First-principles data

Within HSE06 on r2SCAN geometries, Sn_Si at a 90° Si-core Shockley partial on the (0001) basal plane of carborundum (P6₃mc, no. 186) (4H polytype, Burgers vector 1/3⟨1-100⟩, line along ⟨11-20⟩, glide plane (0001), core structure: glide set, with the single-period reconstruction, one defect per 12.3 Å of line) (remark: not checked against measurements) is found to have a most stable charge state (at the core, Fermi level at mid-gap) of 0.00 e and a most stable charge state (in the bulk, Fermi level at mid-gap) of 0.00 e.